DFT results

crystal, space group, functional, formation energy [eV/atom]
PbCsH, "P4/nmm, No. 129", r²SCAN, -0.1
ReO2F, "Cmmm, No. 65", r²SCAN+rVV10, -1.8